Mg<sub>2</sub>RuSn [P6<sub>3</sub>/mmc, no. 194], neutral antisite Mg on the Ru sublattice, 32-atom cell, from the pure elements | DFT-PBEsol | defect formation enthalpy ΔH<sub>f</sub>: 0.6 eV
K<sub>3</sub>CrO<sub>8</sub> [I-42m, no. 121], K-site Cs (12-fold site), 1 in 6 | v2-sregTM | calculated maximum bandgap in the neighbourhood of the Fermi energy: 2.013 eV | calculated HOMO-LUMO gap: 2.013 eV
Ga<sub>2</sub>V<sub>2</sub>O<sub>7</sub> [C2/m, no. 12], (110)-oriented surface, 4.9 Å film | DFT-HSE06 (remark: doubtful: the cells may be in different spin or electronic states, so their differences needn't come from the stated change) | conduction band minimum below the vacuum level: 4.1 eV
Nb<sub>14</sub>MoIn [P4/mmm, no. 123], neutral Nb monovacancy (site 5 of 5), 32-atom cell | DFT-r2SCAN (remark: doubtful: the result may have an error that comes from the set-up or the analysis) | average outward movement of the atoms coordinating the defect site: -0.027 Å